{"formula": "C18H16N2S4", "sg": "P21/c", "xc": "r2SCAN+rVV10", "average Bader volume of C [Å3]": 9.9, "average Bader volume of H [Å3]": 6.3, "average Bader volume of N [Å3]": 14.7, "average Bader volume of S [Å3]": 24.7}
{"formula": "SnSrBa2S4", "sg": "Imma", "xc": "r2SCAN+rVV10", "C11 [GPa]": 87.6, "C12 [GPa]": 48.8, "C13 [GPa]": 18.4, "C22 [GPa]": 86.4, "C23 [GPa]": 18.9, "C33 [GPa]": 118}
{"formula": "NpLaRb2S4", "sg": "P2/m", "xc": "r2SCAN+rVV10", "E_f [eV per atom]": -2.06}
{"formula": "CdIn2Se4 (cadmium indium selenide)", "sg": "I-42m", "xc": "r2SCAN+rVV10 shifted to the HSE06 gap", "real part of the refractive index at 589 nm with the electric field perpendicular to c": 2.85, "index of refraction for c-polarized light (589 nm)": 2.93}